DFT results

compound & system & functional & remark & BE(Ir 4f7/2) relative to the Fermi edge with single-line experimental calibration [eV] & Ir 4f7/2 CLS relative to the substrate component [eV] & Ir 4f7/2 BE shift from the substrate line (initial-state part only) [eV] & final-state contribution to the Ir 4f7/2 core-level shift relative to the substrate peak [eV] \\
\hline
Ir(111)-(2×2)-O (θ = 1/4, fcc sites) & surface Ir atom (bonded to O and 9 Ir, and to Cl of the adsorbate; 1.2 Å below the adsorbate-free surface's top heavy atom) beside reacted SOCl2 (split into ClOS (on Ir and O) and Cl (on Ir)), adsorbate coverage of 0.98 per nm² & r2SCAN ΔSCF on r2SCAN+rVV10 geometries & other products may be lower & 60.69 & -0.12 & -0.08 & -0.04 \\